Simulation summary

C (space group Fd-3m), Zn on C's site, charge -2 by r2SCAN -> isotropic on-site force constant of Zn 37.9 eV/Å²
zinc-blende gallium phosphide (space group F-43m), substitutional zinc impurity at the gallium site (Zn_Ga), charge state -1 by r2SCAN -> isotropic on-site force constant of Zn 7.8 eV/Å²
cubic BAs, Zn on B's site, charge -1 by HSE06 -> isotropic on-site force constant of Zn 15.0 eV/Å²